Calculated properties

SrIn2 (P63/mmc) was studied in r²SCAN+rVV10, for the best-conducting or the mean polarisation (remark: above a zero of ε1 at 0.32 eV that is too damped to count), where its lowest plasmon excitation energy (polarization-averaged or polarized along the best-conducting direction) equals 11.04 eV. AlSbO₄ (I4₁md, #109) was studied in a calculation of effective masses (r²SCAN on HSE06's structure, without spin-orbit coupling), where its r²SCAN mean hole effective mass m_h* equals 1.48 m₀, its conduction-band density of states effective mass equals 0.33 m₀, its lightest principal electron mass equals 0.30 m₀, its largest principal value of the conduction-band effective mass tensor equals 0.36 m₀, its energy of the next band above the CBM at the same k-point, relative to the CBM equals 2.45 eV and its m*_DOS,h equals 1.44 m₀. Within hybrid DFT (HSE06), PbBiO₂I (C2/m, #12) is found to have a V/N of 22.8 Å3/atom. Within hybrid DFT (HSE06), AlHTe₂ (Pm, #6) is found to have a computed band gap of 2.11 eV. Within DFT (r2SCAN), vanadium rhenium oxide (VReO₆) (R3, #146) is found to have a computed band gap of 2.39 eV. Within DFT (r2SCAN), Cs2KCoH6 (Fm-3m) is found to have a crystal density of 3.79 g/cc, an E_hull (compound itself excluded from the hull) of 6 meV per atom and an atomisation energy per atom of 2.37 eV per atom. Ag₄TeSe₃S₄ (P1, #1) was studied in DFT (PBEsol), where its V/N equals 22.8 Å3/atom. Within DFT (r2SCAN), potassium sodium aluminum sulfide (KNaAl₂S₄) (I4̄, #82) is found to have an optical dielectric constant of 3.81.